GGA-PBEsol run on rhombohedral Na3LuI6 [R3] (remark: doubtful) finished: m_e* = 1.28 m₀
r²SCAN+D3(BJ) run on CsAgSiC [Ama2] (remark: doubtful: it relaxed to a cell whose proportions differ from the given one's by over 8%) finished: m_e* = 0.41 m₀
r²SCAN run on monoclinic SrPbLaTaO6 [Cm] finished: m_e* = 0.92 m₀
GGA-PBEsol run on orthorhombic ordered Ga0.2Sc0.8N [Imm2] (remark: doubtful) finished: m_e* = 0.92 m₀